| Formula | Symmetry | System | Method | Remark | Substitution energy E_sub [eV] |
|---|---|---|---|---|---|
| Sn3Ge2S2Se8 | P-3m1, trigonal | Bi on the S site (BiS), 1 out of 6 | optB86b-vdW | doubtful: it includes the strain energy of another functional's geometry | 1.94 |
| Cu2In3 | P-3m1 | Sn substituting for In (11-fold site), 1 in 18 | HSE | doubtful: it includes the strain energy of another functional's geometry | 0.23 |